{"formula": "hafnium-doped rocksalt Al0.75Sc0.25N, dopant site fraction 6.25%, compensating cation-vacancy site fraction 2.08%", "case": "zero stress, one Al32Sc12Hf3N48 special quasirandom structure (SQS)", "xc": "LDA", "remark": "the same calculation in r2SCAN+rVV10 missed its lab check", "relative energy with respect to the wurtzite phase [meV per formula unit]": 14.4}
{"formula": "cyclic surface species cyclo[CH(CH2CH3)CH2CH2CH2CH2] on the mixed aluminum/cobalt-terminated CoAl(110) face", "xc": "RPBE//rev-vdW-DF2", "remark": "the same calculation in rev-vdW-DF2 missed its lab check", "adsorption energy ΔE_ads (exothermic negative) [eV]": 0.46, "formation energy relative to CH4(g) and H2(g) [eV]": 6.13}
{"formula": "Rh(CH2CHCH2)(CH2CHCH) adsorbed on Si-terminated MnP-type RhSi(011) (axes b < a < c)", "xc": "rev-vdW-DF2", "remark": "some starts fell apart, so it may be short-lived", "shortest adsorbate-to-substrate Rh–Si bond distance [Å]": 2.37, "shortest adsorbate-surface Rh-Rh bond length [Å]": 2.75, "shortest adsorbate-to-substrate C–Si bond distance [Å]": 1.87, "shortest adsorbate-to-substrate C–Rh bond distance [Å]": 2.21, "length of the longest Rh-C bond within the adsorbed species [Å]": 2.50, "longest intra-adsorbate C-C bond length [Å]": 1.50}
{"formula": "4-layer stack of H-MoTe2 in AbA BcB CaC AbA stacking", "case": "stacking read from the bottom up, capitals denote anions, electrostatically doped in a symmetric double-gate geometry, carrier temperature 300 K, ions clamped", "xc": "rev-vdW-DF2 with spin-orbit coupling", "remark": "not checked against measurements", "fraction of carriers in layer 3 from the bottom at an electron density of 1×10¹³ cm⁻²": 0.22, "fraction of carriers in layer 4 from the bottom at an electron density of 1×10¹³ cm⁻²": 0.07, "fraction of carriers in layer 1 from the bottom at an electron density of 3×10¹³ cm⁻²": 0.33, "fraction of carriers in layer 2 from the bottom at an electron density of 3×10¹³ cm⁻²": 0.32, "fraction of carriers in layer 3 from the bottom at an electron density of 3×10¹³ cm⁻²": 0.23, "fraction of carriers in layer 4 from the bottom at an electron density of 3×10¹³ cm⁻²": 0.12}
{"formula": "AlCl3 adsorbed on amorphous SiO2 with 2.1 OSiMe3 and 2.1 OH per nm²", "case": "coverage 0.69 per nm², intact", "xc": "RPA+rSE@PBEsol//r2SCAN+rVV10", "remark": "not checked against measurements; distant slab atoms move, so it may depend on the cell's size; one small patch, and a learned potential made the glass; counts from the monomer, though the vapour can be largely dimers; the surface is metastable, as it has a lower form", "adsorbate binding energy E_b (more negative = stronger binding) [eV]": -1.66}
{"formula": "cubic diamond (carbon)", "case": "substitutional Ir impurity (IrC), most favourable atomic arrangement for each defect charge", "xc": "r²SCAN", "relaxation volume for q = +1, E_F at the VBM [Å3]": 13.6, "relaxation volume (charge state +1, electron reservoir at the CBM) [Å3]": 14.4, "sensitivity of the defect formation energy to biaxial tensile strain in the (001) plane, charge state +1, electron chemical potential at the VBM [meV/%]": -683, "strain derivative of the defect formation energy under uniaxial tension along [110], charge state +1, Fermi level at the VBM [meV/%]": -337}
{"formula": "Al vacancy on Al-terminated D513 Ni2Al3(10-10)", "case": "most stable termination, unreconstructed", "xc": "RPBE", "remark": "the same calculation in r2SCAN missed its lab check on pure metals' adatoms", "hopping barrier along [010] [eV]": 1.29, "Q_∥ (E_f + E_m) for diffusion parallel to [010], stoichiometric crystal at 300 °C [eV]": 1.91, "migration barrier across [010] [eV]": 1.82, "E_f + E_m, diffusion ⊥ [010], stoichiometric, 300 °C [eV]": 2.44}
{"formula": "β-gallia", "case": "Zn substitutional on Ga (ZnGa), charge +1, spin 1, on the Ga site with 4 O at a mean 1.84 Å, about Cs symmetry", "xc": "DD-PBE0 on HSE06 geometries", "N↑ − N↓ summed over all Ga atoms [electrons]": -0.04, "N↑ − N↓ summed over all O atoms [electrons]": 2.04, "N↑ − N↓ summed over all Zn atoms [electrons]": 0.01}
{"formula": "hydroxylated monoclinic ZrO2(-111), with 4.5 bridging OH per nm²", "case": "O atom (bonded to H and C, and to Zr of the surface; donating an H bond to O) of intact adsorbed iPrOH, coverage 0.75 per nm²", "xc": "PBEsol ΔSCF on r2SCAN+rVV10 geometries", "remark": "not checked against measurements; a bond of the surface opens", "core-level O 1s binding-energy shift (relative to O bonded to H and C in gaseous iPrOH) [eV]": -1.47}
{"formula": "Ru(0001)-(2×2) with 0.25 ML of O in hcp sites", "case": "N atom (bonded to 2 C and Si) of intact adsorbed SiH3(NiPr2), surface coverage 0.99 nm⁻²", "xc": "PBEsol ΔSCF on r2SCAN+rVV10 geometries", "remark": "its lab check passed, but had no case like this; at best metastable, as a reacted form is lower; the hole is probably overscreened in this small cell", "N 1s binding energy (referenced to the Fermi level, calibrated to one measured line) [eV]": 398.14}
{"formula": "alpha-AlF3 (01-12), 5-fold coordinated site", "case": "reaction Al(NMe2)2* + F* → Al vacancy + AlF(NMe2)2(g) at a top Al atom (originally bonded to 5 F), in-plane supercell area: 1.92 nm2", "xc": "RPBE//r2SCAN+rVV10", "remark": "not checked against measurements; a state may be metastable", "E_des of the etch product [eV]": 1.84}
{"formula": "SiCl3F* → SiCl2F* + Cl* on Co/Si-terminated CoSi(100)", "xc": "r2SCAN+rVV10//rev-vdW-DF2", "remark": "the same calculation in rev-vdW-DF2 missed its lab check; DFT didn't follow the whole path; the slab's lower magnetic state isn't used", "activation energy from the adsorbed reactant [eV]": 0.34, "transition-state energy relative to the gas-phase reactant [eV]": -0.37}
{"formula": "monoclinic ZrO2 of space group P21/c doped with La (6.25% of cation sites) and Al (6.25% of cation sites), compensated by vacancies on 3.12% of O sites", "case": "zero stress, one Zr28La2Al2O62 special quasirandom structure (SQS)", "xc": "r2SCAN+rVV10", "effective coordination number (ECN) of La": 6.7, "average first-shell bond length of La [Å]": 2.389, "effective coordination number (ECN) of Zr": 6.5, "average first-shell bond length of Zr [Å]": 2.136, "effective coordination number (ECN) of Al": 5.3, "average first-shell bond length of Al [Å]": 1.917}
{"formula": "LaAl2Ge2", "sg": "#164", "case": "crystal structure from r2SCAN", "xc": "r²SCAN", "Sharvin conductance per unit area through the (0001) plane [×10¹⁵ S/m²]": 0.177, "Sharvin conductance per unit area through the (10-10) plane [×10¹⁵ S/m²]": 0.493, "Sharvin conductance per unit area through the (11-20) plane [×10¹⁵ S/m²]": 0.496, "Sharvin conductance per unit area through the (10-11) plane [×10¹⁵ S/m²]": 0.443}
{"formula": "amorphous SiBCN with 8 at.% H (Si28B24N54C8H10 model)", "case": "reaction B-N + H2O → B-OH + H-N of one molecule with one B-N bond, at one 1.44 Å bond picked for a low product, with the attacked B bonded to 2 N and 1 C, and the leaving N to 1 H and 2 B at angles of 104° and 114° to the bond, at the transition state", "xc": "r2SCAN+rVV10", "remark": "the glass is a bond-switching model", "imaginary frequency (rest of the glass fixed) [cm^-1]": 1312, "B(attacked)–N(leaving) distance [Å]": 1.65, "d(B–O) between the attacked atom and the O from the molecule [Å]": 1.57, "O–H distance (O from the molecule, H the transferred atom) [Å]": 1.17, "d(N_leaving–H_transferred) [Å]": 1.44}
{"formula": "the aqueous cleavage of the B-O bond of B(OH)2-OB(OH)2 (a cluster model of B2O3) by HF", "case": "3 further explicit waters, etchant at 1 mol/L, associative path", "xc": "ωB97M-V/SMD//B3LYP-D4", "remark": "this method missed its lab check", "ΔE_elec of the product complex vs. separated reactants [kJ/mol]": -43.6}
{"formula": "the gas-phase dissociative electron attachment e⁻ + SiHFBr2 → SiFBr2⁻ + H", "xc": "ωB97M-V//ωB97X-D3(BJ)", "remark": "not checked against measurements", "E_th (thermochemical, 0 K) [eV]": 0.83}
{"formula": "perovskite CaTiO3 with 1 Mg and 2 Ta both substituting for Ti per 8 formula units", "case": "minimum-energy configuration among those sampled, fully optimized, P1 symmetry, a ≤ b ≤ c in pseudocubic notation, monodomain, clamped-cell response at 0 K", "xc": "LDA", "remark": "the same calculation in r2SCAN+rVV10 missed its lab check; the cell is polar, so this may be a frozen ferroelectric's response; r2SCAN+rVV10 overestimates undoped CaTiO3's permittivity", "relative permittivity ε_r in the b direction from the D–E chord between ±1 MV/cm": 99.1, "polarization change ΔP along b under a field of 1 MV/cm applied in the stiffer sense [μC/cm²]": 8.65, "b-axis energy storage density (ESD) at 1 MV/cm in the stiffer sense [J/cm³]": 3.55, "b-axis polarisation at 1 MV/cm relative to zero field (softer sense) [μC/cm²]": 8.72, "b-axis energy storage density (ESD) at 1 MV/cm in the softer sense [J/cm³]": 3.75}
{"formula": "stack of SiO2 on the polar faces of 4H-SiC", "case": "interface 2, the C face, (000-1), of 4H-SiC against SiO2", "xc": "r²SCAN", "remark": "one small model of the interface; the same calculation in HSE06 missed its lab check", "valence band offset (VBM of 4H-SiC less that of amorphous SiO2) [eV]": 1.91, "conduction band offset (CBM of amorphous SiO2 less that of 4H-SiC) [eV]": 1.85}
{"formula": "V_O in amorphous In-Zn-O (In:Zn = 1:5 at. ratio)", "case": "150-atom supercell, sample 6", "xc": "HISS", "remark": "a learned potential made the glass; not checked against measurements", "percolation barrier for migration, referenced to the deepest site, charge +2 [eV]": 1.35}
{"formula": "SiCl4 adsorbed at the bare (100) facet of TiN", "case": "coverage 0.86 per nm², reacted: split into SiCl3 (on Ti) and Cl (on Ti), 1 Si-Cl bond opened", "xc": "r2SCAN+rVV10", "remark": "this method missed its lab check; other products may be lower", "E_ads for reactive adsorption from the gas phase (negative if exothermic) [eV]": -2.68}
{"formula": "wurtzite ZnO", "sg": "P63mc", "case": "Al on Zn's site next to a vacancy of Zn, charge +1, spin 1, about Cs symmetry, nucleus: O with 3 Zn at 2.00 to 2.01 Å, with the most spin, mean of 2 alike", "xc": "PBEsol on HSE06 geometries", "¹⁷O A_iso [MHz]": -8.72, "b(¹⁷O) in A∥ = a + 2b [MHz]": -28.2, "eQV_zz/h at the ¹⁷O nucleus [MHz]": -2.98, "net unpaired spin inside the atomic Voronoi polyhedron [electrons]": 0.423}
{"formula": "amorphous Si3N4 with 4.3×10¹⁴ cm⁻² NH2 and 4.3×10¹⁴ cm⁻² NH", "case": "reaction CH3O3S* + H2 → MeSO3H + H* at a full inhibitor layer of methanesulfonic acid (bound by MeSO3H + NH2* → CH3SO3* + NH3; 3.4 per nm²), 1.16 nm² periodic slab model", "xc": "rev-vdW-DF2//r2SCAN+rVV10", "remark": "r2SCAN+rVV10 missed its lab check on layers' densities and losses; its edge-sharing tetrahedra may be unusually reactive; one patch of a glass that a learned potential made; the slab has a lower form", "surface reaction barrier starting from the adsorbed state [eV]": 2.11, "TS energy relative to separated reactants [eV]": 2.04, "reaction energy from the separated reactants to the adsorbed products [eV]": 0.89, "reaction energy to the fully separated products, referenced to the separated reactants [eV]": 1.49, "desorption energy E_des of the gas-phase product [eV]": 0.60}
{"formula": "Si dangling bond (backed by two O and one Ge) near the interface of SiO2 on Ge(001)", "case": "1.1 Å into the amorphous SiO2 from interface 2, total charge 0, reaction: Si• + H2O → Si-OH + H", "xc": "LC-ωPBE", "remark": "one path at one site in one model; the bonds that change differ from those named; the released atom ends up bonded, not free; an end point may not be fully relaxed; the path dips below its end; not checked against measurements", "E_FS − E(DB⁰) − E(H2O, gas) [eV]": -0.58}